DFT results

When ZnMgO₂ (Pm, monoclinic) is calculated with DFT (PBE), the unit cell dimension a is 5.693 Å, the unit-cell parameter b is 3.301 Å, the c-axis lattice parameter is 10.46 Å and the ∠(a, c) of the conventional cell is 90.00 deg. When PtRu₃ (Imm2, orthorhombic) is calculated with DFT (PBEsol), the unit cell dimension a is 2.712 Å, the unit-cell parameter b is 8.623 Å, the c-axis lattice parameter is 4.695 Å, the crystal density is 15.07 g/cm³, the nearest-neighbor distance averaged over all atoms is 2.642 Å and the shortest interatomic distance d_min is 2.639 Å. We ran PET-OMAD-S (machine-learned potential) on Sc3Ga2N5 (I4/mmm) and found that its cell volume per atom is 10.6 A^3/atom. We ran DFT (PBE) on CuCoFe₂ (Pmmm, orthorhombic) and found that its electronic DOS in a window of about ±0.2 eV centered on the Fermi energy is 0.889 states/eV per atom, its average electron speed at the Fermi level is 2.962 10⁵ m/s, its spin polarisation near the Fermi level is -58.25 %, its largest on-site spin moment is 2.588 μ_B, its G_Hill is 48.96 GPa and its Hill Young's modulus EH is 133.3 GPa. When 2H-zinc monosulfide(101̄0) (slab thickness = 13.1 Å) is calculated with PBE+D3(BJ) (remark: doubtful: it includes the strain energy of another functional's geometry), the E_surf is 0.65 J/m^2. We ran SevenNet-l3i5 (machine-learned potential) on SrBaO₂ (P4/mmm, tetragonal) and found that its cell volume per atom is 20.1 A^3/atom. We ran DFT (PBEsol) on the (112̄0) surface of BiSb (bismuth antimonide) (R3m, rhombohedral) (slab thickness = 8.9 Å) (remark: doubtful: the gap is so narrow that the bands may be crossed or inverted) and found that its calculated minimum direct band gap is 0.323 eV. We ran DFT (PBEsol) on the (010) surface of KY2AgO4 (C2/m) (5.1 Å film) and found that its EA is 2.04 eV.